Calculated properties

Compound & Functional & Remark & Result \\
\hline
MoCl$_3$* → MoCl$_2$* + Cl* on Mo(111) & harmonic transition-state theory on RPBE//rev-vdW-DF2 & - & base-10 logarithm of the forward reaction rate constant in s⁻¹ at 200 °C 11.0; base-10 logarithm of the forward reaction rate constant in s⁻¹ at 300 °C 11.3; base-10 logarithm of the forward reaction rate constant in s⁻¹ at 400 °C 11.5; log10 of the reverse rate coefficient in s⁻¹ per surface site at 300 °C, for unit coverages of the reacting species 9.5 \\
conversion of the adsorbates Al(CH$_3$CH(CH$_2$)CH$_3$)3F and RhF$_5$ into the adsorbates Al(CH$_3$CH(CH$_2$)CH$_3$)2F and Rh(CH$_3$CH(CH$_2$)CH$_3$)F$_5$ on RhAl(110) terminated by a mixed Al–Rh layer & harmonic transition-state theory on rev-vdW-DF2 & this method missed its lab check on barriers; a lower path, on which other bonds change too, may exist; only an estimate, as no saddle converged; a reactant or product has no intact minimum & log10 of the forward rate constant in s⁻¹ at 200 °C, per site at unit coverages -12.6; log10 of the forward rate constant in s⁻¹ at 300 °C, per site at unit coverages -8.4; log10 of the forward rate constant in s⁻¹ at 400 °C, per site at unit coverages -5.5 \\
C$_2$H$_6$* dissociation to C$_2$H$_5$* + H* on the CoAl(110) surface exposing both Al and Co & harmonic transition-state theory on rev-vdW-DF2 & this method missed its lab check on barriers & base-10 logarithm of the forward reaction rate constant in s⁻¹ at 200 °C 6.7; base-10 logarithm of the forward reaction rate constant in s⁻¹ at 300 °C 7.5; base-10 logarithm of the forward reaction rate constant in s⁻¹ at 400 °C 8.1; log10 of the reverse rate coefficient in s⁻¹ per surface site at 300 °C, for unit coverages of the reacting species 5.5; log10 of the reactive sticking coefficient at 300 °C -4.6 \\
SiH$_2$CH$_3$(ads) → CH$_3$(ads) + SiH$_2$(ads) on C54-phase TiSi$_2$(111) with Si termination & harmonic transition-state theory on optB88-vdW//rev-vdW-DF2 & the same calculation in rev-vdW-DF2 missed its lab check on barriers & base-10 logarithm of the forward reaction rate constant in s⁻¹ at 200 °C 3.5; base-10 logarithm of the forward reaction rate constant in s⁻¹ at 300 °C 5.1; base-10 logarithm of the forward reaction rate constant in s⁻¹ at 400 °C 6.3; log10 of the reverse rate coefficient in s⁻¹ per surface site at 300 °C, for unit coverages of the reacting species 7.7 \\